Computed values

Within LAK on r²SCAN geometries, a Zn atom (bonded to 4 O; 3.56 Å from the defect) at an O vacancy holding one H (charge -1; as H on metal; the missing O was bonded to 1 In and 3 Zn; nearest metals Zn at 1.6 Å, Zn at 1.9 Å, In at 2.1 Å, Zn at 2.5 Å and Zn at 3.1 Å) in amorphous In-Zn oxide (In:Zn = 1:5) (remark: such values missed their lab check; a learned potential made the glass; it may ionize in a larger cell; metals trap two of the electrons, and in HSE06 such forms are almost never as stable as charge +1) is found to have a ⁶⁷Zn quadrupole coupling constant (C_Q) of 16.1 MHz.